Simulation summary

We ran DFT-r2SCAN on LaSr₂LiTe₄ in P2/m and found that its electronic band gap at the r2SCAN level without SOC is 1.34 eV.
When AgLiF₄ in C2/m is calculated with DFT-r2SCAN, the volume is 12.2 Å^3/atom.
When ZnCo₂C in R3m is calculated with DFT-r2SCAN, the volume is 10.1 Å^3/atom.
When Al₃MnSr in Pm3̄m is calculated with DFT-r2SCAN, the real part of the dielectric function at 633 nm is 15 and the dielectric loss factor ε″ at 633 nm wavelength is 13.